Calculated properties

At the r2SCAN+rVV10 level, Hf₀.₅Zr₀.₅O₂:Fe (12.5 cat%) in the monoclinic P21/c phase with compensating V_O on 3.12% of sites (stress-free, one quasi-random Hf14Zr14Fe4O62 cell) shows a mean qB(Fe) of 1.87 e, a mean qB(Hf) of 2.72 e, a mean qB(Zr) of 2.67 e and a mean qB(O) of -1.34 e.